Simulation summary

According to PBEsol-1/2, LiBe2InTe4 in I-4 has a PBEsol-1/2 band gap of 2.07 eV.